DFT results

Formula, Functional, Closest C(ads)–Rh(surf) contact [Å], Closest O(ads)–Rh(surf) contact [Å], d_max(C-C) within the adsorbate [Å], Carbon–oxygen bond length in the adsorbate [Å]
CH3C(CH2)OH/Rh(111), rev-vdW-DF2, 2.11, 2.25, 1.51, 1.46